Computed values

vanadium ditelluride (Pnnm)
functional: r²SCAN+rVV10
density: 6.48 g/cm³
cohesive energy: 3.84 eV/atom

Ti6C (R-3)
functional: r2SCAN
density: 4.49 g/cm³
energy above competing phases: 63 meV/atom
cohesive energy: 5.36 eV/atom
states at Fermi level: 0.51 per eV per atom

YLi (P-3m1)
functional: r2SCAN
density: 2.76 g/cm³
energy above competing phases: 105 meV/atom
cohesive energy: 2.74 eV/atom
states at Fermi level: 0.35 per eV per atom

hexagonal GST (P-3m1)
functional: r²SCAN+D4
density: 6.02 g/cm³
energy above competing phases: 19 meV/atom
states at Fermi level: 0.01 per eV per atom
experiment: density 6.35 g/cm³ (trigonal, single crystal, X-ray density)

CoSi2P4 (C2)
functional: r2SCAN
density: 3.35 g/cm³
energy above competing phases: 201 meV/atom
cohesive energy: 4.10 eV/atom
states at Fermi level: 0.02 per eV per atom

Y2Sr2CP2 (R-3m)
functional: r2SCAN
density: 3.66 g/cm³
energy above competing phases: 282 meV/atom
cohesive energy: 4.59 eV/atom
states at Fermi level: 0.26 per eV per atom

CsNdHgPo3 (Cmcm)
functional: r²SCAN+rVV10
density: 7.67 g/cm³
energy above competing phases: -32 meV/atom

Ni2FeF7 (P21212)
functional: r²SCAN+U
density: 4.48 g/cm³
energy above competing phases: 13 meV/atom

PdRu2Fe (P-6m2)
functional: r2SCAN
density: 11.21 g/cm³
energy above competing phases: 230 meV/atom
cohesive energy: 5.17 eV/atom
states at Fermi level: 0.81 per eV per atom

Ag2VO8P2 (P21/c)
functional: r²SCAN+U
density: 4.64 g/cm³
energy above competing phases: 0 meV/atom

SnCr2Te5 (P21/m)
functional: r²SCAN+rVV10
density: 6.32 g/cm³
energy above competing phases: 46 meV/atom
cohesive energy: 3.25 eV/atom
states at Fermi level: 0.41 per eV per atom

InHg6AgSi4O4F24 (P1)
functional: r2SCAN
density: 7.02 g/cm³
energy above competing phases: 42 meV/atom
cohesive energy: 3.83 eV/atom

Cu4O3 (I-43d)
functional: r2SCAN
density: 5.69 g/cm³
energy above competing phases: 217 meV/atom
cohesive energy: 3.87 eV/atom
states at Fermi level: 0.49 per eV per atom
experiment: Cu4O3 (paramelaconite, tetragonal, I41/amd): density 6.04 g/cm³

TcMoBr7 (P-1)
functional: r²SCAN+rVV10
density: 5.15 g/cm³
energy above competing phases: 54 meV/atom
cohesive energy: 3.16 eV/atom

MgCuO2 (C2/m)
functional: r²SCAN+U
density: 5.13 g/cm³
energy above competing phases: 28 meV/atom

stannite CuZn2InS4 (I-42m)
functional: r2SCAN
density: 4.46 g/cm³
energy above competing phases: 5 meV/atom
cohesive energy: 3.44 eV/atom

RhAu3Sb2 (P21/c)
functional: r²SCAN+rVV10
density: 13.14 g/cm³
energy above competing phases: 51 meV/atom
cohesive energy: 4.01 eV/atom
states at Fermi level: 0.24 per eV per atom

TiCa2Se4 (P2/c)
functional: r2SCAN
density: 4.04 g/cm³
energy above competing phases: 66 meV/atom
cohesive energy: 4.53 eV/atom

Pb3Se4 (P2)
functional: r²SCAN+rVV10
density: 7.72 g/cm³
energy above competing phases: 23 meV/atom
cohesive energy: 3.42 eV/atom

Ta3Ni9Al4 (Pm-3m)
functional: r2SCAN
density: 9.67 g/cm³
energy above competing phases: 80 meV/atom
cohesive energy: 5.42 eV/atom
states at Fermi level: 0.61 per eV per atom

Li2B3ON3 (Pmm2)
functional: r2SCAN
density: 3.04 g/cm³
energy above competing phases: 400 meV/atom
cohesive energy: 5.51 eV/atom

IrBiYO5 (P4/nmm)
functional: r²SCAN+rVV10
density: 8.19 g/cm³
energy above competing phases: 221 meV/atom
cohesive energy: 5.41 eV/atom
states at Fermi level: 0.32 per eV per atom

Zn2FeEr (P1)
functional: r2SCAN
density: 8.42 g/cm³
energy above competing phases: 51 meV/atom
states at Fermi level: 0.54 per eV per atom

Mn3Si (Pm-3n)
functional: OFR2
density: 7.35 g/cm³
states at Fermi level: 0.77 per eV per atom
experiment: Mn3Si (β): density 6.6 g/cm³ (high-temperature form)